{"formula": "rhombohedral Ge3 O14 Sc4 Si1", "sg": "R-3m", "xc": "r²SCAN", "density ρ [g/cm³]": 4.961, "average nearest-neighbor distance [Å]": 1.898, "unit cell dimension a [Å]": 6.755, "c [Å]": 16.51, "mean bond length at the Si site for 6-fold coordination [Å]": 1.784, "mean bond length at the Ge site for 6-fold coordination [Å]": 1.875}
{"formula": "monoclinic Ag1 Cu3 Li4 O8 Sr4", "sg": "Pm", "xc": "HSE06", "density ρ [g/cm³]": 4.611, "average nearest-neighbor distance [Å]": 1.965, "unit cell dimension a [Å]": 5.460, "b [Å]": 5.330, "c [Å]": 9.959, "angle β between the conventional lattice vectors a and c [°]": 89.91}
{"formula": "TaNbAsP", "sg": "Cm", "xc": "r²SCAN", "density ρ [g/cm³]": 9.466, "average nearest-neighbor distance [Å]": 2.557, "unit cell dimension a [Å]": 12.08, "b [Å]": 3.386, "c [Å]": 6.795, "angle β between the conventional lattice vectors a and c [°]": 106.5}
{"formula": "tetragonal Mg2 S1 Se1 Te2 Zn2", "sg": "P-4", "xc": "HSE06", "density ρ [g/cm³]": 4.236, "average nearest-neighbor distance [Å]": 2.503, "unit cell dimension a [Å]": 5.977, "c [Å]": 11.98, "mean bond length at the Mg site for 4-fold coordination [Å]": 2.638}
{"formula": "Hf6ZrNbN8", "sg": "C2", "xc": "r²SCAN", "density ρ [g/cm³]": 12.36, "average nearest-neighbor distance [Å]": 2.232, "unit cell dimension a [Å]": 6.405, "b [Å]": 12.72, "c [Å]": 5.519, "angle β between the conventional lattice vectors a and c [°]": 125.2}
{"formula": "cubic ordered Zn0.25Cd0.75Te", "sg": "P-43m", "xc": "r²SCAN", "density ρ [g/cm³]": 5.662, "average nearest-neighbor distance [Å]": 2.732, "unit cell dimension a [Å]": 6.446, "mean bond length at the Cd site for 4-fold coordination [Å]": 2.833}
{"formula": "orthorhombic Mg2 Mn2 Se3 Te1", "sg": "Fmm2", "xc": "GGA-PBEsol", "remark": "not the ground state", "density ρ [g/cm³]": 4.056, "average nearest-neighbor distance [Å]": 2.552, "unit cell dimension a [Å]": 8.485, "b [Å]": 8.518, "c [Å]": 11.85, "mean bond length at the Te site for 4-fold coordination [Å]": 2.726}
{"formula": "tetragonal Cr1 Pt6 V1", "sg": "P4/mmm", "xc": "GGA-PBEsol", "density ρ [g/cm³]": 18.32, "average nearest-neighbor distance [Å]": 2.717, "mean bond length at the V site for 12-fold coordination [Å]": 2.723, "mean bond length at the Cr site for 12-fold coordination [Å]": 2.742}
{"formula": "orthorhombic Cd6 S1 Se4 Te1", "sg": "C222", "xc": "r²SCAN", "density ρ [g/cm³]": 5.437, "average nearest-neighbor distance [Å]": 2.631, "unit cell dimension a [Å]": 6.168, "b [Å]": 18.47, "c [Å]": 6.165, "mean bond length at the Te site for 4-fold coordination [Å]": 2.802}
{"formula": "hexagonal Au1 Cu1 In6 La6 Pt4", "sg": "P-62m", "xc": "r²SCAN", "density ρ [g/cm³]": 9.815, "average nearest-neighbor distance [Å]": 2.941, "unit cell dimension a [Å]": 7.747, "c [Å]": 8.343, "mean bond length at the Cu site for 6-fold coordination [Å]": 2.772, "mean bond length at the Au site for 6-fold coordination [Å]": 2.865}
{"formula": "triclinic S2 Se1 Sn1 Te3 Ti2", "sg": "P1", "xc": "r2SCAN+D3(BJ)", "density ρ [g/cm³]": 5.289, "average nearest-neighbor distance [Å]": 2.585, "unit cell dimension a [Å]": 6.443, "b [Å]": 6.520, "c [Å]": 7.338, "mean bond length at the Ti site for 6-fold coordination [Å]": 2.639}
{"formula": "monoclinic Cd2 Hg3 S2 Te6 Zn3", "sg": "C2", "xc": "r²SCAN", "density ρ [g/cm³]": 6.387, "average nearest-neighbor distance [Å]": 2.573, "unit cell dimension a [Å]": 8.855, "b [Å]": 12.35, "c [Å]": 8.809, "angle β between the conventional lattice vectors a and c [°]": 90.08}